DFT results

## ScHf3N5 in P6_3/mmc
r²SCAN results
formation energy: -1.84 eV per atom